First-principles data

We ran HISS on O vacancy near the amorphous ZrO2/amorphous SiO2 interface (0.3 Å deep in the a-ZrO2 layer measured from interface 1, bonded to 1 Si and 1 Zr) (remark: one site in one model; shallow levels aren't counted; a lower structure may be missing) and found that its stable charge state at the VBM of amorphous ZrO2 is 2 e and its stable charge state at the CBM of amorphous ZrO2 is 0.00 e.